First-principles data

With r2SCAN, we obtain for an O atom (bonded to 2 In and 2 Zn; 2.50 Å from the defect) at an O vacancy holding one H (charge +1; as H on metal; the missing O was bonded to 1 In and 3 Zn; nearest metals Zn at 1.9 Å, In at 1.9 Å, Zn at 2.0 Å, Zn at 3.1 Å and Zn at 3.2 Å) in reduced-density amorphous InGaZnO4 (ρ = 4.75 g cm⁻³) (remark: such values missed their lab check; a learned potential made the glass) a NQCC C_Q for ¹⁷O of -2.23 MHz and a η_Q of 0.28.
Calculations on interstitial C near the interface of SiO2 on 4H-SiC(1-100) (5.7 Å into the amorphous SiO2 from interface 1, bonded to 1 O + 1 Si at charge +2, bonded to 1 O + 2 Si at charge -2) with HSE06 (remark: one site in one model; one charge is only metastable; includes a wider rearrangement of the stack; the defect moves or rebonds away from this site; this method missed its lab check; includes rebonding) yield a Franck–Condon level for -2 → -1 above the valence band top of 4H-SiC of 3.10 eV, an E_rel (q: -2 → -1, after the vertical transition) of 1.35 eV and a ΔQ = (Σ m_i ΔR_i²)^½ between charge states -1 and -2 of 17.7 amu^½ Å.
With r²SCAN+rVV10, we obtain for wurtzite GaN with Gd on 8.33% of the cation sites (stress-free, one quasi-random Ga44Gd4N48 cell) (remark: not checked against measurements) a kt2 (electromechanical coupling) of 3.1 %.
Calculations on SiF3N(CH3)2* on Si-terminated CoSi2(111) with optB88-vdW//rev-vdW-DF2 (remark: the same calculation in rev-vdW-DF2 missed its lab check) yield an adsorbate binding energy (negative = attractive) of -0.62 eV and a formation energy with gas-phase CH4, NH3, SiH4, HF and H2 molecules as reference of -3.41 eV.
Calculations on a Be dopant on a Ga site (Be_Ga) in zinc blende gallium arsenide (charge state -1) with PBEsol yield a Be-As bond length (4 nearest As atoms) of 2.28 Å and a Be–As bond-stretching force constant (4 nearest As neighbours) of 4.0 eV/Å².
Calculations on thermal ALD of Rh on Rh(111) from [RhCl(CO)2]2, then Si2H6 (doses: 10 Pa for 2 s then 100 Pa for 10 s, with 5 s purges) with a mean-field microkinetic model on r²SCAN+rVV10//rev-vdW-DF2 (worse than guessing on published processes) (remark: this model missed its lab check; the model has no sink for the precursor's carbon, so any that stays limits growth; some by-products' volatility is assumed; the slab's lower magnetic state isn't used; no growth of Rh, with solid Rh3Si4 favoured; that may be false, as this functional puts deposition too far uphill) yield a net GPC (Rh, 100 °C) of 0.037 atoms/nm².
With rev-vdW-DF2//r²SCAN+rVV10, we obtain for the etch step (*O)SiF3 + H2(g) → *OH + SiHF3(g) (H2 breaking the last Si-O back bond; once the site has reacted with 1 HF) on hydroxylated α-quartz SiO2(0001) (9.7 geminal silanols/nm²) (simulation cell of 1.44 nm²) (remark: r2SCAN+rVV10 missed its lab check on barriers) an E_a (from the adsorbed state) of 2.10 eV, a saddle-point energy relative to the separated-reactant asymptote of 2.01 eV and an energy barrier for the back reaction from the adsorbed product complex of 1.46 eV.
Calculations on the first intermediate in the aqueous oxidation of the Si-Si bond of Si(SiH3)F2-SiH3 (a cluster model of silicon) by HO2⁻ (3 further explicit waters, etchant at 1 mol/L, multistep oxidation; at this point: adduct) with B3LYP-D4/C-PCM yield a length of the Si–Si bond to the leaving group of 2.350 Å, an internuclear separation R(Si–O) of the new bond of 2.010 Å and a ∠(new ligand–central atom–leaving group) of 87 degrees.
Calculations on gaseous ZrO (name: zirconium monoxide) with B2GP-PLYP-D3(BJ)//ωB97X-D3(BJ) (remark: not checked against measurements) yield a vertical detachment energy (VDE) of the anion of 1.09 eV.
Calculations on atomic Ru adsorbed on Ru(0001) precovered with 5.9 CO per nm² (in-plane cell area 1.02 nm²) with r²SCAN+rVV10//rev-vdW-DF2 (remark: the same calculation in rev-vdW-DF2 missed its lab check on clean surfaces) yield an E_form relative to bulk Ru of 1.66 eV and a change in adsorption energy relative to the clean surface (positive = weaker binding) of 0.29 eV.
Calculations on BiPtTe [#198] (at the r2SCAN equilibrium geometry) with r²SCAN + spin-orbit coupling (remark: without dispersion, so weakly bound layers or chains may lie too far apart) yield an average Fermi velocity of 5.37 ×10⁵ m/s.
Calculations on a Zn atom (neighbours O at 1.87, 1.91 and 1.99 Å; H at 1.74 Å; nearest metal Ga at 2.98 Å; 1.74 Å from the defect) at an O vacancy holding two H (charge +2; as one H on metal and a hydroxyl; the missing O was bonded to 2 In and 2 Zn; nearest metals Zn at 1.8 Å, In at 2.1 Å, In at 2.4 Å, Zn at 3.0 Å and Ga at 3.4 Å) in a-InGaZnO (In:Ga:Zn = 1:1:2) with LAK ΔSCF on r²SCAN geometries (remark: not checked against measurements; a learned potential made the glass; without the cell's charged background, about 0.2 eV higher per unit of positive charge) yield a Zn 2p core-level binding energy shift relative to the Zn average in the defect-free film of -0.04 eV.